Calculated properties

crystal; symmetry; system; method; remark; result
epsilon-TaN; P-62m, No. 189; Ni-on-Ta substitution (6-fold site), 1 in 18; r2SCAN meta-GGA; doubtful: a label or description may not fit the structure that was computed; average of the 6 shortest interatomic distances from the doping site 2.255 Å
NbKO3; Pm, No. 6; As-on-Nb substitution, 1 in 8; GGA-PBEsol; -; "average of the 6 shortest interatomic distances from the doping site 1.922 Å; ΔV/V (per-atom volumes) -2.458 %"
RuBaO3; P63mc, No. 186; Fe-on-Ru substitution, 25% Fe; r2SCAN meta-GGA; doubtful: the run may have ended in a false, metastable or unconverged electronic or spin state; "average of the 6 shortest interatomic distances from the doping site 1.896 Å; ΔV/V (per-atom volumes) -2.336 %"
Cs4HBr3; Cmmm, No. 65; Te-on-Br substitution (site 1 of 2), 16.7% Te; HSE06 hybrid DFT; -; "average of the 6 shortest interatomic distances from the doping site 3.853 Å; ΔV/V (per-atom volumes) 2.171 %"
Nb8CN4; P4/mmm, No. 123; P-on-N substitution, 25% P; r2SCAN meta-GGA; -; "average of the 6 shortest interatomic distances from the doping site 2.684 Å; ΔV/V (per-atom volumes) 9.945 %"
rocksalt InAs; -; Ti-on-In substitution, 1 in 16; GGA-PBEsol; doubtful: a label or description may not fit the structure that was computed; average of the 6 shortest interatomic distances from the doping site 2.612 Å
Mo2CrCN2; P-6m2, No. 187; Se-on-N substitution, 1 in 8; r2SCAN meta-GGA; -; average of the 6 shortest interatomic distances from the doping site 2.410 Å
MnInF3; P-1, No. 2; Bi-on-Mn substitution, 1 in 6; r2SCAN meta-GGA; not the ground state; "average of the 6 shortest interatomic distances from the doping site 2.588 Å; ΔV/V (per-atom volumes) 3.407 %"
ZnMgRb2F6; P4/mmm, No. 123; B-on-Zn substitution, 1 in 4; r2SCAN meta-GGA; -; "average of the 6 shortest interatomic distances from the doping site 1.905 Å; ΔV/V (per-atom volumes) 3.936 %"
orthorhombic perovskite GaLaO3; -; Co-on-Ga substitution, 1 in 8; HSE06 hybrid DFT; doubtful: the run may have ended in a false, metastable or unconverged electronic or spin state; "average of the 6 shortest interatomic distances from the doping site 1.993 Å; ΔV/V (per-atom volumes) 0.116 %"
ZrSr2GeO6; Fm-3m, No. 225; In-on-Ge substitution, 1 in 4; r2SCAN meta-GGA; doubtful: the cell's symmetry or starting geometry may have kept it from a lower structure; average of the 6 shortest interatomic distances from the doping site 2.039 Å
MoN; P31c, No. 159; Mg-on-Mo substitution (site 1 of 2), 1 in 24; r2SCAN meta-GGA; doubtful: a reported test of magnetic order or of stability may not show what is said of it; average of the 6 shortest interatomic distances from the doping site 2.153 Å
ferroelectric TaLiO3; R3c, No. 161; Fe-on-Li substitution, 1 in 8; r2SCAN meta-GGA; doubtful: the run may have ended in a false, metastable or unconverged electronic or spin state; average of the 6 shortest interatomic distances from the doping site 2.148 Å
NbCaO3; R3c, No. 161; Fe-on-Ca substitution, 1 in 6; r2SCAN meta-GGA; doubtful: the run may have ended in a false, metastable or unconverged electronic or spin state; average of the 6 shortest interatomic distances from the doping site 2.289 Å
W4Ta3N7; P-6m2, No. 187; Sn-on-W substitution (site 1 of 2), 8.33% Sn; r2SCAN meta-GGA; -; "average of the 6 shortest interatomic distances from the doping site 2.857 Å; ΔV/V (per-atom volumes) 6.592 %"
Pb7S2Te5; P-1, No. 2; Ga-on-Pb substitution (next to 3 S and 3 Te), 1 in 14; r2SCAN meta-GGA; doubtful: the result may have an error that comes from the set-up or the analysis; average of the 6 shortest interatomic distances from the doping site 2.945 Å